Computed values

LDA run on Pt4 S1 Se5 Te2 (P3m1, no. 156) finished: density of states within about 0.4 eV of the Fermi level = 0.330 states/eV per atom
PBEsol run on Mo3 W1 (Pm3̄n, no. 223) finished: density of states within about 0.4 eV of the Fermi level = 0.613 states/eV per atom
WC run on Cd1 Ga7 Mg1 (Imm2, no. 44) finished: density of states within about 0.4 eV of the Fermi level = 0.364 states/eV per atom
r2SCAN run on CrPtPd6 (P4/mmm), Ga substituting for Pt, 1 in 4 finished: density of states within about 0.4 eV of the Fermi level = 1.187 states/eV per atom, spin polarisation near the Fermi level = 36.47 %, largest spin moment on one atom = 3.495 μB
HSE06 run on L12 NbRu3 (Pm-3m), La substituting for Nb, 1 in 8 finished: density of states within about 0.4 eV of the Fermi level = 0.852 states/eV per atom
r2SCAN run on Ga4 Ir2 Rh1 (I4/mmm, no. 139) finished: density of states within about 0.4 eV of the Fermi level = 0.403 states/eV per atom
PBEsol run on Au1 Sn1 Zr6 (Pm3̄, no. 200) finished: density of states within about 0.4 eV of the Fermi level = 0.829 states/eV per atom
r2SCAN run on Ba2 Ge3 Mg6 (P31m, no. 157), Si-for-Ge substitution (Si_{Ge}), 1-in-9 replacement finished: density of states within about 0.4 eV of the Fermi level = 0.357 states/eV per atom
PBEsol run on Ru2AgCu3 (Pm) finished: density of states within about 0.4 eV of the Fermi level = 1.077 states/eV per atom
r2SCAN run on Co2PtPdSi2 (P4mm) finished: density of states within about 0.4 eV of the Fermi level = 0.785 states/eV per atom
LDA run on Si8 Ti5 Zr3 (Pm, no. 6) finished: density of states within about 0.4 eV of the Fermi level = 0.399 states/eV per atom
LDA run on N1 Ti6 (P3̄1m, no. 162) finished: density of states within about 0.4 eV of the Fermi level = 1.008 states/eV per atom
TASK run on Ag2 Cu1 Li3 (Amm2, no. 38) finished: density of states within about 0.4 eV of the Fermi level = 0.272 states/eV per atom
HSE06 run on Ca2 Cu4 Ge3 Pd1 (P4̄m2, no. 115) finished: density of states within about 0.4 eV of the Fermi level = 0.320 states/eV per atom
HSE06 run on Mo1 S2 Se2 Ti1 (Pm, no. 6), neutral Ti-on-Mo antisite defect (Ti_{Mo}) (next to 5 S and 1 Se), calculated in a cell of 24 atoms (remark: doubtful: the average over energy may be far from the value at the Fermi level itself, and can even change the other way) finished: density of states within about 0.4 eV of the Fermi level = 0.175 states/eV per atom
PBEsol run on CaPd4Ga6 (P-6m2) finished: density of states within about 0.4 eV of the Fermi level = 0.359 states/eV per atom, shear modulus (Hill average) = 24.39 GPa, Young's modulus (Hill average) = 68.23 GPa, elastic constant C11 = 135.6 GPa, elastic constant C12 = 96.31 GPa, elastic constant C13 = 103.0 GPa
optB88-vdW run on Nb1 O8 Sr6 (I4/mmm, no. 139), Cl-for-O substitution (Cl_{O}) (6-fold site), 1-in-16 replacement finished: density of states within about 0.4 eV of the Fermi level = 0.436 states/eV per atom
r2SCAN run on Ni1 Rh3 (Pm3̄m, no. 221), Ag-for-Ni substitution (Ag_{Ni}), 1-in-8 replacement finished: density of states within about 0.4 eV of the Fermi level = 1.096 states/eV per atom, spin polarisation near the Fermi level = -25.12 %, largest spin moment on one atom = 1.030 μB
r2SCAN run on hexagonal tungsten monocarbide, Lu-for-W substitution (Lu_{W}), 1-in-18 replacement (remark: doubtful: the average over energy may be far from the value at the Fermi level itself, and can even change the other way) finished: density of states within about 0.4 eV of the Fermi level = 0.301 states/eV per atom
r2SCAN run on Ag1 C1 Ru1 Y2 (P4/mmm, no. 123), Cu-for-Ag substitution (Cu_{Ag}), 1-in-6 replacement finished: density of states within about 0.4 eV of the Fermi level = 0.437 states/eV per atom
r2SCAN run on MnRuFeAl (R3m), neutral Fe-on-Mn antisite, 32-atom cell (remark: doubtful) finished: density of states within about 0.4 eV of the Fermi level = 0.665 states/eV per atom, spin polarisation near the Fermi level = -7.37 %, net spin moment of the cell = 1.979 μB, largest spin moment on one atom = 2.930 μB
r2SCAN run on Li4 Pt3 Si1 (R32, no. 155), As-for-Si substitution (As_{Si}), 1-in-4 replacement finished: density of states within about 0.4 eV of the Fermi level = 0.245 states/eV per atom
rVV10 run on S3 Se5 Ta2 W2 (P3m1, no. 156), neutral vacant S site (Va_{S}) (site 2 of 3), calculated in a cell of 36 atoms finished: density of states within about 0.4 eV of the Fermi level = 0.396 states/eV per atom
WC run on Fe2 Mn3 Si3 (P6₃/mcm, no. 193) finished: density of states within about 0.4 eV of the Fermi level = 0.772 states/eV per atom, spin polarisation near the Fermi level = -40.14 %, largest spin moment on one atom = 2.887 μB